Simulation summary

Task: estimate the LAK on r2SCAN geometries result for an O atom (bonded to 1 In, 1 Ga and 2 Zn; 3.64 Å from the defect) at an O vacancy holding two H (charge +2; as one H on metal and a hydroxyl; the missing O was bonded to 1 In, 1 Ga and 2 Zn; nearest metals Ga at 1.8 Å, Zn at 2.1 Å, In at 2.3 Å, Zn at 2.5 Å and Zn at 3.3 Å) in amorphous InGaZnO4 (cooled at 270 K/ps) (remark: such values missed their lab check; a learned potential made the glass).
Answer: ¹⁷O quadrupole coupling C_Q (eQV_zz/h) 3.61 MHz

Q: What does HSE06 on r2SCAN geometries give for an O atom (bonded to 3 Ga; 2.19 Å from the defect) at an O vacancy holding one H (charge -1; as H on metal; the missing O was bonded to 3 Ga; nearest metals Ga at 1.1 Å, Ga at 1.6 Å, Ga at 2.5 Å, Ga at 3.1 Å and Ga at 3.4 Å) in amorphous Ga2O3 (remark: such values missed their lab check; a learned potential made the glass; metals trap two of the electrons, and in HSE06 such forms are almost never as stable as charge +1)?
A: The ¹⁷O quadrupole coupling C_Q (eQV_zz/h) is 6.90 MHz.